Simulation summary

Formula  Space group  System  Method  Remark  Result  experiment
titanium molybdenum nitride TiMoN$_{2}$  P$\bar{6}$  (0001) in-plane biaxial strain of +3%  optB88-vdW  -  density of states N(E) averaged over approximately E$_{F}$ ± 0.4 eV 0.202 states/eV per atom  -
trigonal Te  -  +2% [1$\bar{1}$00] uniaxial strain  PBE+D3(BJ)  -  strain-induced change in total energy 1.260 meV/atom; longitudinal stress in uniaxial tension (+) or compression (−) 0.607 GPa  -
Ga4Al2P5As  Cm  +2% biaxial strain in the (001) plane, other dimensions held  GFN1-xTB (tight binding)  -  strain-induced change in total energy 8.329 meV/atom; mean in-plane stress σ$_{∥}$ (positive = tensile) 2.872 GPa  -
potassium lanthanum tin oxide KLaSn$_{2}$O$_{6}$  P4/mmm  (001) in-plane biaxial strain of +1.6%  PBEsol  -  strain-induced change in total energy 6.221 meV/atom; mean in-plane stress σ$_{∥}$ (positive = tensile) 4.753 GPa  -
Pt2LaZn  P4/mmm  -  PW91  -  elastic stiffness coefficient c$_{13}$ 102.5 GPa; elastic stiffness coefficient c$_{33}$ 210.3 GPa; elastic stiffness coefficient c$_{44}$ 24.32 GPa; isotropic Poisson ratio (VRH) 0.389; longitudinal wave velocity of the polycrystalline aggregate 3.433 km/s; shear sound speed (polycrystalline) 1.466 km/s  -
LiNbO3-type ZnSnO3  R3c  +2% uniaxial strain along [11-20], other dimensions held  PBEsol  -  electron effective mass m* 0.18 m_0  -
indium nitride InN  -  -  PBEsol  -  crystallographic density D$_{x}$ 6.901 g/cc; nearest-neighbor distance averaged over all atoms 2.157 Å; unit-cell parameter a 3.539 Å; c 5.716 Å; avg. NN distance at the In site (4 neighbors) 2.159 Å  density 6810 kg/m³ (wurtzite, 300 K), a = 3.533, c = 5.693 Å (hexagonal)
H$_{2}$PbMoO$_{6}$  R$\bar{3}$  -  PBE  doubtful  hole eff. mass (directional harmonic avg.) 1.936 m_0  -